First-principles data

Q: What does r2SCAN+rVV10 give for atomic H adsorbed on GaN(0001), with three F for every four top Ga atoms (coverage 0.95 per nm²) (remark: not checked against measurements; distant slab atoms move, so it may depend on the cell's size; the slab has an unscreened polarization field; a bond of the surface opens)?
A: The adsorption energy (negative if bound) is -1.74 eV and the adsorption energy (against half a free H2 molecule) is 0.60 eV.

Q: What does PBEsol give for an interstitial K atom (K_i) in diamond-cubic Ge (space group Fd-3m) (in the lowest form on its migration path) (remark: the same calculation in r2SCAN missed its lab check)?
A: The relaxation volume (charge +1, Fermi level at the valence band top) is 31.0 Å³ and the relaxation volume (charge +1, Fermi level at the conduction band bottom) is 38.1 Å³.

Task: estimate the ωB97M-V//r2SCAN+rVV10 result for Ti(OiPr)4 adsorbed on hydroxylated α-Al2O3(0001), with 15.3 bridging OH per nm² (coverage 0.73 per nm², intact) (remark: not checked against measurements).
Answer: adsorption energy (negative if bound) -1.74 eV

Task: estimate the PBEsol ΔSCF on r2SCAN+rVV10 geometries result for a Si atom (in C3H9Si; bonded to 3 C, and to N of the surface) of the adsorbed product of the step N-H* + SiMe3(NMe2) → N-SiMe3* + HNMe2 on aminated monoclinic HfO2(001) with 3.8 × 10¹⁴ cm⁻² bridging NH2 and 3.8 × 10¹⁴ cm⁻² bridging OH (coverage 0.95 per nm²) (remark: not checked against measurements; the surface is metastable, as it has a lower form; the product may have lower forms).
Answer: core-level Si 2p3/2 binding-energy shift (relative to Si bonded to N and 3 C in gaseous SiMe3(NMe2)) -1.19 eV

Task: estimate the ωB97M-V/SMD//B3LYP-D4 result for the attack of aqueous HF on Ge(SiH3)2(OH)–H (molecular model of SiGe) with Ge–H bond rupture (3 further explicit waters, etchant at 1 mol/L, associative path) (remark: this method missed its lab check; the change with temperature is unreliable; ωB97M-V's barriers for Ge and SiGe are far above those from measured etch rates).
Answer: Gibbs energy barrier at 80 °C (largest rise from the reactants or any minimum reached first) 136.0 kJ/mol and log10 of the Eyring rate per bond in s⁻¹ (80 °C, 1 mol/L of etchant) -7.2

Q: What does ωB97M-V//ωB97X-D3(BJ) give for the gas-phase dissociation MoCl5(NMe3) → MoCl4(NMe3) + Cl (remark: not checked against measurements)?
A: The bond dissociation energy at 0 K is 1.37 eV.

Q: What does a collision-limit estimate on ωB97M(2)//PBE0-D3(BJ) with Lindemann falloff give for the gas-phase reaction cyclo[CH2CH2CH2CHCH] → cyclo[CH2CHCH2CHCH] + H (remark: not checked against measurements)?
A: The log10 of an upper bound on the rate constant in s⁻¹ (300 °C, in 100 Pa of N2) is -20.2.

Task: estimate the r2SCAN+rVV10 result for the reaction Mo(NtBu)2(NMe2)2 → Mo(NtBu)2(NMe2)* + NMe2* (Mo(NtBu)2(NMe2)2 = bis(tert-butylimido)bis(dimethylamido)molybdenum) at a full inhibitor layer of acetic acid (bound by AcOH → C2H3O2* + ½ H2; 7.4 per nm²), less one molecule per cell, on clean W(110) (1.48 nm² cell) (remark: not checked against measurements; from a constrained structure, not a true saddle; the inhibitors move aside, over an unknown barrier).
Answer: transition-state energy (relative to the separated reactants) 3.90 eV, activation barrier (from the adsorbed state) 4.51 eV and shift of the transition-state energy by the inhibitor (inhibited less uninhibited surface, each at its best site) 9.34 eV

Task: estimate the PBEsol + Boltzmann transport with a constant mean free path result for NaHg2 (space group P6/mmm) (r2SCAN structure) (remark: the same calculation in r2SCAN missed its lab check; the lattice has imaginary phonons at 295 K in one or more functionals; a component's sign depends on the scattering that is assumed).
Answer: ordinary weak-field Hall coefficient at 295 K (negative if electron-like) (field along a) -0.654 ×10⁻¹⁰ m³/C, ordinary weak-field Hall coefficient at 295 K (negative if electron-like) (field along c) 0.660 ×10⁻¹⁰ m³/C and ordinary weak-field Hall coefficient at 295 K (negative if electron-like) (averaged over directions) -0.216 ×10⁻¹⁰ m³/C

Q: What does r2SCAN+rVV10 give for P21/c ZrO2 with 6.25% of the cations replaced by La, charge-balanced by O vacancies at 1.56% site concentration (clamped to the polar phase's (001) plane at +1% biaxial strain, in its own lowest orientation, one quasi-random Zr30La2O63 cell)?
A: The mean Bader charge of La is 2.14 e, the mean Bader charge of Zr is 2.68 e and the mean Bader charge of O is -1.34 e.

Task: estimate the rev-vdW-DF2 on r2SCAN+rVV10 geometries result for one N2 molecule in hydrogenated amorphous silicon nitride (SiN:H) with 20% H (modelled as Si44N62H26) (at one cell's bottleneck, in a ring of 6 Si and 6 N atoms, centred 1.07 Å from the nearest atom of the undisturbed glass, closest contact N to H 2.14 Å) (remark: not checked against measurements; the glass is a bond-switching model; for the intact gas, which may also react with the glass).
Answer: barrier to permeation (highest point of the easiest path through the glass, relative to the free gas) 3.65 eV and barrier to diffusion (highest point of the easiest path through the glass, relative to the lowest site) 4.01 eV

Q: What does r2SCAN-D4//ωB97X-D3(BJ) give for the gas-phase dissociative electron attachment e⁻ + HNsBu2 → NsBu2⁻ + H (parent molecule: di-sec-butylamine) (remark: not checked against measurements)?
A: The thermochemical threshold energy at 0 K is 2.92 eV.

Task: estimate the r2SCAN result for a Zn atom (neighbours O at 1.90, 1.93 and 1.98 Å; nearest metal Ga at 3.08 Å; 2.06 Å from the defect) at an O vacancy (charge +1; the missing O was bonded to 1 Ga and 3 Zn; nearest metals Ga at 1.6 Å, Zn at 2.0 Å, Zn at 2.1 Å, Zn at 2.3 Å and Zn at 3.3 Å) in a-In–Ga–Zn–O with cation ratio In:Ga:Zn = 1:1:2 (remark: a learned potential made the glass; this form is never the stable one in HSE06).
Answer: net s spin on the atom (in its PAW sphere) 0.007 electrons, net p spin on the atom (in its PAW sphere) 0.016 electrons and net d spin on the atom (in its PAW sphere) 0.010 electrons

Q: What does HSE06 on r2SCAN+rVV10 geometries give for HfO2 in the monoclinic P21/c phase, Ta substituting on 12.5% of cation sites and N on 6.25% of anion sites (stress-free, one quasi-random Hf28Ta4O60N4 cell) (remark: not checked against measurements)?
A: The energy relative to the polar Pca21 phase is -84.7 meV per formula unit.

Q: What does r2SCAN give for an O atom (bonded to 2 In and 2 Ga at 1.89 to 2.26 Å) in amorphous oxide of In and Ga in the atomic ratio 1:1 (defect-free, quenched sample 4) (remark: such values missed their lab check; a learned potential made the glass)?
A: The quadrupole coupling C_Q of ¹⁷O is 2.08 MHz and the field-gradient asymmetry η is 0.34.

Q: What does r2SCAN+rVV10 give for a surface Si atom (bonded to O and 2 C, and to O of the adsorbate; 1.4 Å below the adsorbate-free surface's top heavy atom) beside reacted acetic acid (turned into C3H7O2 (with CH3 from the slab, on Si)) on α-cristobalite SiO2(101) surface with 2.4 OSi(CH3)3 and 2.4 OH groups per nm² (coverage 0.61 per nm²) (remark: one of several forms of this termination; other products may be lower)?
A: The bond length Si-O is 1.63 Å, the shortest bond length Si-C is 1.84 Å, the longest bond length Si-C is 1.85 Å and the bond length Si-O (to the adsorbate) is 1.65 Å.

Task: estimate the a collision-limit estimate on CCSD(T)//PBE0-D3(BJ) result for the gas-phase reaction BiMe2(NiPr2) → BiMe2 + NiPr2 (remark: not checked against measurements).
Answer: log10 of an upper bound on the high-pressure rate constant in s⁻¹ (200 °C) 0.1, log10 of an upper bound on the high-pressure rate constant in s⁻¹ (300 °C) 3.5 and log10 of an upper bound on the high-pressure rate constant in s⁻¹ (400 °C) 5.9

Task: estimate the RPBE at r2SCAN's lattice result for a H–O defect pair (H_i–O_i) in beta-Ga2O3 (space group C2/m) (charge -1, C1 but nearly Cs symmetry, local vibrational mode: the highest of 5, mainly a stretch of O-H) (remark: rough, as the stretch pulls hard on its neighbours).
Answer: harmonic wavenumber 2904 cm-1

Q: What does r2SCAN on HSE06 geometries give for N on the O site (NO) in cassiterite (SnO2) (charge +3, spin 1, about C1 symmetry, nucleus: O with 3 Sn at 2.05 to 2.09 Å, 2.55 Å from the atom with the most spin) (remark: this charge is never the stable one)?
A: The quadrupole coupling eQVzz/h of ¹⁷O is 6.10 MHz and the net spin on the atom (in its Voronoi cell) is 0.061 electrons.

Q: What does TASK on r2SCAN geometries give for Si3Ge (P-4m2) with Al on 1.56% of the Ge sites (1.9×10²⁰ cm⁻³) (ordered alloy, periodic array of neutral dopants, at the undoped r2SCAN lattice, no spin-orbit coupling) (remark: not checked against measurements)?
A: The calculated band gap of the undoped host is 0.757 eV.

Q: What does binary-encounter-Bethe (BEB) theory on Hartree-Fock orbitals with an ωB97M-V threshold give for gaseous AlCl(OiPr) (name: chloro(isopropoxo)aluminium) (remark: not checked against measurements)?
A: The peak total electron-impact ionization cross section is 15.0 Å² and the electron energy at the peak of the ionization cross section is 74 eV.

Task: estimate the HSE06 (partly with r2SCAN force constants) + T-matrix and Boltzmann transport result for Be on In's site in ZnInGaO4 (space group R3m) (ordered model, charge -1, Be relaxed off the site, no free-carrier scattering, 1e20 defects/cm³, averaged over directions) (remark: the same calculation in r2SCAN missed its lab check on dopants that give free carriers; the defect's scattering is probably a little low; the real, disordered material conducts heat much less well).
Answer: lattice thermal conductivity at 300 K (free paths limited by boundaries to 20 nm) 4.97 W/(m K), lattice thermal conductivity at 300 K (free paths limited by boundaries to 100 nm) 8.52 W/(m K) and lattice thermal conductivity at 300 K (free paths limited by boundaries to 1000 nm) 14.5 W/(m K)

Q: What does r2SCAN+rVV10 give for an m-ZrO2 (001) slab in vacuum (P21/c, 6 cation layers) (with 2 × (O replaced by 2 F) on each face per 27 Å² cell) (remark: not checked against measurements)?
A: The surface energy (mean of both faces, relative to the crystal and free HF and H2O at 0 K) is -0.97 J/m2, the energy relative to the bulk monoclinic (P21/c) phase and free HF and H2O at 0 K is -271.3 meV per cation, the energy change from the bare film (per O replaced by 2 F, taking up HF and giving off H2O, negative if favorable) is -2.343 eV, the magnitude of the difference between its faces' vacuum levels is 0.00 eV and the change in ionisation energy from the bare film (from the bulk band edge, mean of both faces) is 1.71 eV.

Task: estimate the r2SCAN on r2SCAN+rVV10 geometries result for one triplet O2 molecule in organosilica glass (SiCOH) with Si:CH3 = 3:1 (model composition Si30C10O55H30) (at one cell's bottleneck, centred 1.66 Å from the nearest atom of the undisturbed glass, closest contact O to H 2.32 Å) (remark: not checked against measurements; the glass is a bond-switching model; the search can miss sites where the gas takes an electron or reacts; what the saddle joins is unconfirmed; the top is approximate, as no saddle converged).
Answer: barrier to permeation (highest point of the easiest path through the glass, relative to the free gas) 0.47 eV and barrier to diffusion (highest point of the easiest path through the glass, relative to the lowest site) 0.55 eV